| compound | case | functional | remark | result |
|---|---|---|---|---|
| a-HfO2 surface covered with fluorine at 6.7 atoms/nm² | reaction F* + Hf(MeCp)2Me(OMe) → OMe* + Hf(MeCp)2MeF (Hf(MeCp)2Me(OMe) = methoxo(methyl)bis(methylcyclopentadienyl)hafnium), cell footprint 1.19 nm², gas pressure set to 10 Pa | transition-state theory on ωB97M-V//r²SCAN+rVV10 | r2SCAN+rVV10 missed its lab check on sticking probabilities; one patch of a glass that a learned potential made; the saddle may be that of another motion; the slab has a lower form | Arrhenius activation energy of the reaction from the adsorbed state (250 °C) 0.96 eV; log10 of the rate constant of the reaction from the adsorbed state in s⁻¹ (250 °C) 3.0; log10 of the reverse rate constant in s⁻¹ (250 °C) 7.9; log10 of the reaction probability per collision (250 °C) 0.0 |
| non-crystalline SiO2 with 4.1 surface OH groups per square nanometer | reaction O-[C10H23Si]* + MoCl5 → O-MoCl4* + [C10H23Si]Cl at a full inhibitor layer of (dimethylamino)dimethyl(octyl)silane (bound by SiMe2(nOct)(NMe2) + H* → SiC10H23* + C2H7N; 2.8 per nm²), cell footprint 1.45 nm², gas pressure set to 10 Pa | transition-state theory on r²SCAN+rVV10 | not checked against measurements; one patch of a glass that a learned potential made; the slab has a lower form; with estimated vibrations | Arrhenius activation energy of the reaction from the adsorbed state (400 °C) 2.39 eV; log10 of the prefactor of the reaction from the adsorbed state in s⁻¹ (400 °C) 12.2; log10 of the rate constant of the reaction from the adsorbed state in s⁻¹ (400 °C) -5.7; log10 of the reverse rate constant in s⁻¹ (400 °C) 5.5; log10 of the reaction probability per collision (400 °C) -17.1 |
| clean (110) facet of W | reaction HfCl4 → HfCl3* + Cl* at a full inhibitor layer of ethanethiol (bound by EtSH → C2H5S* + ½ H2; 6.1 per nm²), less one molecule per cell,, cell footprint 1.48 nm², gas pressure set to 10 Pa | transition-state theory on optB88-vdW//r²SCAN+rVV10 | not checked against measurements; from a constrained structure, not a true saddle; the top may be a constrained point on the way into the layer; the top of the way in, as none of the reaction's own was located; with estimated vibrations | Arrhenius activation energy of the reaction from the adsorbed state (250 °C) 0.25 eV; log10 of the rate constant of the reaction from the adsorbed state in s⁻¹ (250 °C) 9.2; log10 of the reverse rate constant in s⁻¹ (250 °C) 3.9; log10 of the forward rate per site in s⁻¹, ignoring the reverse reaction (250 °C) 0.4 |
| clean (100)-oriented TiN surface | reaction Hf(OtBu)4 → Hf(OtBu)3* + OtBu* (Hf(OtBu)4 = tetrakis(tert-butoxo)hafnium), cell footprint 1.78 nm², gas pressure set to 10 Pa | transition-state theory on r²SCAN+rVV10 | this method missed its lab check on sticking probabilities; crowded by its periodic images | Arrhenius activation energy of the reaction from the adsorbed state (250 °C) 1.92 eV; log10 of the prefactor of the reaction from the adsorbed state in s⁻¹ (250 °C) 14.5; log10 of the rate constant of the reaction from the adsorbed state in s⁻¹ (250 °C) -4.0; log10 of the reverse rate constant in s⁻¹ (250 °C) 4.2; log10 of the forward rate per site in s⁻¹, ignoring the reverse reaction (250 °C) -4.0 |